DFT results

Q: What does r2SCAN give for orthorhombic perovskite CaTaO2N?
A: The D_calc is 7.29 g/cm3, the energy relative to the most stable decomposition products is 50 meV/atom and the cohesive energy per atom is 6.72 eV/atom.